HSE gives CAsOF$_{7}$ (space group P2$_{1}$/c) a calculated least direct gap of 7.40 eV.

r²SCAN predicts that LiSnS (space group C2/m) has a density of 3.41 g/cm³, an energy above competing phases of 91 meV/atom and a cohesive energy of 3.42 eV/atom.

r²SCANh predicts that MgWO4 (space group C2/m) has a magnetic moment of 0.00 μB/atom.

r²SCAN+DMFT at 600 K with no U on the anions gives NbVO$_{4}$ (space group P2$_{1}$2$_{1}$2) (double counting: following, bands: r2scan, kelvin: 600, wavelength: 633) a reflectance at 633 nm by DMFT of 18 % and an absorption coefficient at 633 nm by DMFT of 7.0 per μm.

Meep, on r²SCAN gives Sr$_{2}$Fe$_{3}$Al$_{9}$ (space group Cmcm) (gap: HSE06, wavelength: 365, period: 100, width: 30, height: 150) a wire-grid extinction ratio at 365 nm of 32.9 dB and a wire-grid transmittance at 365 nm of 67 %.

GGA-PBEsol predicts that a Ti$_{2}$NbN$_{4}$(110) slab (space group Cmmm) has a surface energy of 1.35 J/m2.

r²SCAN predicts that Cu2AuVSe4 (space group P31) has a shear modulus of 20 GPa and a Young's modulus of 51 GPa.

r²SCAN+rVV10 gives SbNOF6 (space group P-1) a density of 3.67 g/cm³, an energy above competing phases of -64 meV/atom and a cohesive energy of 3.68 eV/atom.